Simulation summary

compound  space group  system  theory  remark  computed band-gap energy [eV]  experiment
β-SiC  -  -  PW91  -  1.5  band gap 2.39 eV (cubic, 300 K)
Ni4PdCoMn2  No. 47  using the Mn2PtPdNi4 cell parameters  GGA-PBEsol  -  0.0  -
Pb5CdTe6  C2/m  +3% uniaxial strain along [010]  HSEsol  -  1.0  -
W3MoSi8  C2/m  +1.5% biaxial strain in the (010) plane  GGA-PBE  -  0.0  -
TiTaCoAl3  Amm2  +2.25% biaxial strain in the (010) plane  WC  -  0.0  -
Sn2CSi5  No. 35  under 3 GPa pressure  PBE0  doubtful: the k-points may have missed a band edge, or a crossing of bands  0.4  -
Ag5AsBr2  R-3m  at 1 GPa  r²SCAN  -  0.0  -
Zr2Hf3CN4  No. 160  under biaxial strain of +2% in the (10-10) plane, other dimensions fixed  GGA-PBEsol  -  0.0  -
cubic perovskite AlYO3  -  under 5 GPa pressure  HSE06@PBE  -  4.7  -
Al3ScN4  No. 221  [110] axis strained by +3%, remaining dimensions unchanged  GGA-PBE  -  1.9  -
Pt3CdSe4  -  sheet  GFN1-xTB (tight binding)  doubtful: the gap is so narrow that the bands may be crossed or inverted  0.0  -
CoVSi  No. 216  (001) plane strained biaxially by +2%  GW (G0W0@PBE)  -  0.7  -
Ba2OBr2  Cmmm  -  GGA-PBE  -  2.9  -
NbTa2CN2  No. 6  -  LAK  -  0.0  -
SnNbSi4Ge6  No. 21  -  r²SCAN  -  0.0  -
Cd3SeTe2  No. 119  -  GGA-PBE  -  0.6  -